Calculated properties

| formula | space group | system | theory | remark | energy of formation [eV] |
|---|---|---|---|---|---|
| FeRh₄AuGa₂ | P4/mmm | neutral Ga monovacancy (next to 4 Au and 8 Rh), 32-atom cell, from the pure elements | HSE06 | doubtful: it includes the strain energy of another functional's geometry | 3.29 |